Within r2SCAN+rVV10, Au<sub>2</sub>P<sub>2</sub>Se<sub>6</sub> in C2/m is found to have a plasma frequency ω<sub>p</sub> of 1.27 eV, a square root of the mean-square Fermi velocity of 2.45 ×10⁵ m/s, an interconnect figure of merit ρλ of 88.6 ×10⁻¹⁶ Ω m², a minimum plasma frequency of 0.61 eV, a maximum plasma frequency of 1.98 eV and an electrical resistivity times electron mean free path (ρ·λ) for transport along the best axis of 44.6 ×10⁻¹⁶ Ω m². Within r2SCAN meta-GGA, NiPdSn<sub>4</sub> in P4/mmm is found to have an E<sub>f</sub> of -0.23 eV atom⁻¹. Within r2SCAN+rVV10, Tl<sub>3</sub>NpSb<sub>3</sub>S<sub>8</sub> in R-3m is found to have a CBM effective mass of 0.21 m0. C<sub>12</sub>H<sub>18</sub>CdN<sub>2</sub>O<sub>6</sub> in C2/c was studied in HSE06 hybrid DFT, where its calculated minimum direct energy gap equals 4.04 eV and its calculated band gap including spin-orbit coupling equals 4.04 eV.